Calculated properties

monoclinic Fe1 Na1 O8 Se2 (space group No. 12) was studied in r²SCAN+U, where its total magnetic moment per atom equals 0.00 Bohr magnetons per atom.
Within r²SCAN+U, triclinic Co2 Mn1 Na1 O6 (space group No. 1) is found to have a total magnetic moment per atom of 0.20 Bohr magnetons per atom.
Within DFT (r2SCAN), orthorhombic Co1 Fe3 P2 Zr1 (space group No. 38) is found to have a total magnetic moment per atom of 1.18 Bohr magnetons per atom.
Within DFT (r2SCAN), cubic Cu1 La1 (space group No. 221) is found to have a total magnetic moment per atom of 0.00 Bohr magnetons per atom.
Within DFT (r2SCAN), Er2RhPdH (space group P4/mmm) (remark: 4f moments left out) is found to have a total magnetic moment per atom of 0.00 Bohr magnetons per atom.
tetragonal Al2 Co1 Zn1 (space group No. 136) was studied in DFT (PBE), where its total magnetic moment per atom equals 0.00 Bohr magnetons per atom.
cubic Os1 Sc3 (space group No. 223) was studied in DFT (r2SCAN), where its total magnetic moment per atom equals 0.55 Bohr magnetons per atom.
Sr2NiSeO6 (space group Fm-3m) was studied in DFT (r2SCAN), where its total magnetic moment per atom equals 0.00 Bohr magnetons per atom.